Simulation summary

r2SCAN run on amorphous InGaZnO4 (cooled at 3 K/ps), In atom (bonded to 6 O; 3.52 Å from the defect) at an O vacancy holding two H (charge +2; as one H on metal and a hydroxyl; the missing O was bonded to 2 In and 1 Ga; nearest metals Ga at 1.9 Å, In at 2.0 Å, In at 2.3 Å, Ga at 3.3 Å and Zn at 3.6 Å) (remark: such values missed their lab check, which had only other elements; a learned potential made the glass; the sign means little, as η is near 1) finished: C_Q(¹¹⁵In) = -138 MHz, quadrupolar asymmetry parameter ηQ = 0.94